DFT results

Task: estimate the HISS result for O interstitial near the amorphous HfO2/amorphous In2O3 interface (1.4 Å into the amorphous In2O3 from interface 1, bonded to 2 In + 1 O at charge +2, bonded to 4 In at charge -2) (remark: one site in one model; a metastable level in HSE06; the glass itself may hold the carrier; includes a wider rearrangement of the stack; the defect moves or rebonds away from this site; not converged with the cell's size; its depth differs with its charge; the same calculation in HSE06 missed its lab check).
Answer: transition level above valence band of amorphous In2O3 (+2/+1) 2.47 eV